orthorhombic Rb2PtAs2 in Cmcm, #63 by r²SCAN+rVV10 (remark: without LO-TO splitting) -> highest Γ-point phonon frequency 292 cm-1